Simulation summary

## GaAs, doped with 10^20.52 cm⁻³ Zn and 10^17.3 cm⁻³ S, grown at 1000 °C with anion share 0.68
Our DFT code (r²SCAN) results
log10 p (cm^-3): 20.52
log10 of the compensating charge concentration in cm⁻³: 17.08
log₁₀ of the solubility C_sol in cm⁻³: 20.82
supersaturation Δμ: -0.225 eV

## SnS, doped with 10^19.6 cm⁻³ Na, grown at 500 °C with anion share 1 and 10^−4 bar of hydrogen, annealed at 350 °C
HSE (33% exact exchange) defect energies in mass action results
remark: hydrogen from H2 or its compound with the anion, whichever gives it the lower chemical potential
log10 p (cm^-3): 19.61
log10 of the compensating charge concentration in cm⁻³: 15.31
log₁₀ of the solubility C_sol in cm⁻³: 19.77
supersaturation Δμ: -0.0577 eV

## hexagonal 4H-SiC with Al at a doping level of 10^18.5 cm⁻³ (growth conditions: 1900 °C, anion share 0.8)
VASP (PBEsol with hybrid band edges) results
log10 p (cm^-3): 16.24
log10 of the compensating charge concentration in cm⁻³: 14.66
log₁₀ of the solubility C_sol in cm⁻³: 19.93
supersaturation Δμ: -1.07 eV

## CuI co-doped with 10^20.7 cm⁻³ Li and 10^19.5 cm⁻³ Ag and grown at 300 °C with an anion share of 0.2
VASP (PBEsol with hybrid band edges) results
log10 p (cm^-3): 18.08
log10 of the compensating charge concentration in cm⁻³: 18.27
log₁₀ of the solubility C_sol in cm⁻³: 21.36
supersaturation Δμ: -0.0750 eV

## GaAs with 20% GaP, doped with 10^19.05 cm⁻³ Be, grown at 850 °C with anion share 0.53
Our DFT code (r²SCAN) results
log10 p (cm^-3): 19.05
log₁₀ of the solubility C_sol in cm⁻³: 20.82
supersaturation Δμ: -0.760 eV

## Si, doped with 10^18.61 cm⁻³ Al and 10^18.6 cm⁻³ Sb, grown at 400 °C with 10^−3.5 bar of hydrogen
VASP (PBEsol with hybrid band edges) results
log10 p (cm^-3): 16.88
acceptor energy level: 0.0327 eV
log₁₀ of the solubility C_sol in cm⁻³: 13.93
supersaturation Δμ: 0.305 eV

## CuInS2, doped with 10^19 cm⁻³ Li, grown at 950 °C with anion share 1 and copper share 1
VASP (PBEsol with hybrid band edges) results
log10 p (cm^-3): 18.09
log10 of the compensating charge concentration in cm⁻³: 19.64
supersaturation Δμ: -0.878 eV

## Ge, doped with 10^20.04 cm⁻³ Ga, grown at 700 °C
VASP (PBEsol with hybrid band edges) results
log10 p (cm^-3): 20.04
log10 of the compensating charge concentration in cm⁻³: 12.59
log₁₀ of the solubility C_sol in cm⁻³: 20.49
supersaturation Δμ: -0.276 eV

## BP containing 10^17.3 Be atoms/cm³, grown at 725 °C and anion richness 0.6 (0 = anion-poor, 1 = anion-rich)
VASP (PBEsol with hybrid band edges) results
log10 p (cm^-3): 17.20
acceptor energy level: 0.0792 eV
supersaturation Δμ: -0.0502 eV

## GaP–GaAs alloy (45% GaAs) with magnesium and tellurium doping levels of 10^18.8 and 10^18.2 cm⁻³, respectively, grown at 1000 °C (anion share 0.78, hydrogen pressure 10^−2 bar) and post-annealed at 500 °C
HSE (33% exact exchange) defect energies in mass action results
log10 p (cm^-3): 18.67
log₁₀ of the solubility C_sol in cm⁻³: 19.01
supersaturation Δμ: -0.114 eV

## GaSe, doped with 10^19 cm⁻³ Cd, grown at 530 °C with anion share 1
VASP (PBEsol with hybrid band edges) results
log10 p (cm^-3): 15.76
acceptor energy level: 0.177 eV
log10 of the compensating charge concentration in cm⁻³: 18.64
supersaturation Δμ: 0.640 eV

## GaAs containing 10^18.5 Be atoms/cm³, grown at 900 °C and anion richness 0.5 (0 = anion-poor, 1 = anion-rich)
VASP (PBEsol with hybrid band edges) results
log10 p (cm^-3): 18.50
acceptor energy level: 0.0202 eV
log₁₀ of the solubility C_sol in cm⁻³: 20.20
supersaturation Δμ: -0.786 eV